Formula & Space group & Theory & d(log moment)/d(log volume) & Bulk modulus [GPa] \\
\hline
CrTe$_2$ (chromium ditelluride) & P6$_3$mc & r2SCAN+rVV10 & 0.45 & 36.2 \\
FeGa$_2$Ir$_2$MnTi$_2$ & P$\bar{4}$m2 & r²SCAN & 1.68 & 169 \\
intermetallic Ni$_2$NbAl & P6$_3$/mmc & r²SCAN & 0.94 & 195 \\
Hf2ZrFe9 & R-3m & r²SCAN & 0.90 & 160 \\
iron aluminum silicide Fe$_2$AlSi & Pm$\bar{3}$m & r²SCAN & 1.35 & 233 \\
CrMnNi6 & P4/mmm & r²SCAN & 1.09 & 193 \\
intermetallic MnRh$_3$ & Pm$\bar{3}$m & r²SCAN & 0.79 & 218 \\
intermetallic Co$_3$Ni$_2$ & P4/mmm & r²SCAN & 0.49 & 217 \\
intermetallic Sc$_4$MnRh$_5$ & P4/mmm & r²SCAN & 0.30 & 153 \\
lanthanum iron palladium arsenide La$_2$FePd$_3$As$_4$ & P$\bar{4}$m2 & r²SCAN & 0.74 & 109 \\
cobalt aluminum silicide Co$_5$Al$_4$Si & P4/mmm & r²SCAN & 3.40 & 197 \\
calcium manganese copper arsenide Ca$_2$MnCu$_3$As$_4$ & P$\bar{4}$m2 & r²SCAN & 0.41 & 80.6 \\
intermetallic La$_3$In$_3$Al & C2/m & r²SCAN & 0.73 & 53.3 \\
intermetallic Sc$_9$GaAl$_2$ & P4/mmm & r²SCAN & 0.61 & 65.5 \\
Ba2NiOsO6 & Fm-3m & r2SCAN+U & 0.01 & 145 \\
intermetallic MnGa$_4$Al & I4/mcm & r²SCAN & 1.50 & 71.1 \\